1. orthorhombic CaV4O10 (Pmm2), in the ferromagnetic phase: vdW-DF2 electronic DOS in a window of about ±0.4 eV centered on the Fermi energy 0.220 states/eV per atom, spin polarization near the Fermi level 90.03 %, max. atomic spin moment m_s 0.710 μ_B
2. orthorhombic CaSc2O4 (calcium scandate) (Pnma), ε_[010] = +1.5%, uniaxial: PBEsol directional harmonic mean hole mass ⟨1/m_h*⟩⁻¹ 1.728 m_e, E_strained − E_unstrained 2.294 meV atom⁻¹, uniaxial stress σ (positive in tension) 4.356 GPa